We ran transition-state theory on HSE06-D3(BJ)//r2SCAN+rVV10 on the reaction O-[C5H13O2Si]* + Hf(NEtMe)4 → O-Hf(NEtMe)3* + [C5H13O2Si]NEtMe (Hf(NEtMe)4 = tetrakis(ethylmethylamido)hafnium) at a full inhibitor layer of trimethoxy(propyl)silane (bound by Si(nPr)(OMe)3 + H* → SiC5H13O2* + CH4O; 2.8 per nm²), less one molecule per cell, on amorphous SiO2 surface with an OH density of 4.1 nm⁻² (1.45 nm² cell, gas at 10 Pa) (remark: not checked against measurements; crowded by its periodic images; one patch of a glass that a learned potential made; the slab has a lower form; with estimated vibrations) and found that its log10 of the net rate per site in s⁻¹ at 150 °C, ignoring competing reactions is -26.3, its log10 of the net rate per site in s⁻¹ at 250 °C, ignoring competing reactions is -22.8 and its log10 of the net rate per site in s⁻¹ at 350 °C, ignoring competing reactions is -20.4.